* tetragonal (P42/nmc) ZrO2 with La on 12.5% of the cation sites and compensating vacancies on 3.12% of the O sites, with the dopants filling adjacent cation planes in turn, normal to the polar phase's b axis, stress-free, Zr28La4O62 cell: DFT-LDA (remark: the same calculation in r2SCAN+rVV10 missed its lab check; the tetragonal cell is distorted, and is tetragonal only on average) tr(ε^S)/3 (static, relative) 28.9, smallest principal value of εr^S (static) 24.1, intermediate principal static dielectric constant at constant strain 28.3, greatest principal value of the static relative permittivity tensor at zero strain change 34.4
* dissociation of adsorbed N(CH₃)₂ into CH₃NCH₂* and H* on Si-terminated NiSi₂(111): r2SCAN+rVV10//rev-vdW-DF2 (remark: not checked against measurements) reaction energy at infinite separation of the adsorbed species 0.58 eV
* single HCl molecule on freestanding graphene with a pore formed by removing one six-carbon ring and substituting N for the 6 edge atoms: RPBE-D3(0) on r2SCAN+rVV10 geometries (remark: r2SCAN+rVV10 missed its lab check on the few such cases measured) physisorption energy E_phys (negative if exothermic) -0.460 eV
* silicon (Fd3̄m), under (111)[1̄1̄2] shear, all other stress components relaxed: DFT (r2SCAN) strain energy at 1.4% shear strain 0.8 meV/atom, strain energy at 3.5% shear strain 4.8 meV/atom, strain energy at 7% shear strain 19.6 meV/atom, strain energy at 10.5% shear strain 44.9 meV/atom, strain energy at 14% shear strain 81.0 meV/atom, strain energy at 17.5% shear strain 127.6 meV/atom
* reaction Ir(C2H4)2(Cp)* → Ir(C2H4)2* + (Cp)* on Al/Ir-terminated IrAl(110): harmonic transition-state theory on RPBE//rev-vdW-DF2 (remark: the path may rise further; a lower path, on which other bonds change too, may exist; only an estimate, as no saddle converged; the reactant is unbound in this method, so this means little) log10 of the forward rate constant in s⁻¹ at 200 °C -11.3, log10 of the forward rate constant in s⁻¹ at 300 °C -7.3, log10 of the forward rate constant in s⁻¹ at 400 °C -4.4
* breaking of the silicon-silicon bond in Si(SiH₃)₂F-SiH₃ (a molecular model of silicon) by liquid water, associative mechanism, in pure water, 3 extra water molecules treated explicitly: DLPNO-CCSD(T)/CBS//B3LYP-D4 plus ωB97M-V/SMD solvation (remark: this method missed its lab check; the change with temperature is unreliable) log10 of the per-bond transition state theory rate in s⁻¹ at 80 °C in pure H2O -5.7, log10 of the per-bond transition state theory rate in s⁻¹ at 160 °C in pure H2O -3.7
* inward hydrogen diffusion at CoSi₂(111) (Si-terminated), the most weakly bound atom of an adsorbed layer of 10.1 H atoms/nm² (5 per cell), with the others left on the surface, from its most stable site on the surface to that up to 2.58 Å deep, no tunneling: RPBE + harmonic transition-state theory on rescaled rev-vdW-DF2 geometries and vibrations (remark: not checked against measurements; the thin clean slab is slightly more stable with its upper planes slid; rough, as the saddle is mainly a motion of other atoms; the saddle leads to a state with another adatom moved) log₁₀(k/s⁻¹) at 200 °C -5.3, log₁₀(k/s⁻¹) at 300 °C -2.1, log₁₀(k/s⁻¹) at 400 °C 0.2
* clean distorted cubic TaN(100) surface with an adsorbed Ni_4 cluster, non-reacted adsorption configuration: RPBE (remark: the same calculation in r2SCAN+rVV10 missed its lab check; a much lower form may have been missed; the heaped form may be barely stable, or a saddle; a soft, vacancy-free slab, unlike the real crystal; the flat form isn't level) energy of the heaped or upright form less the flat-lying form 0.53 eV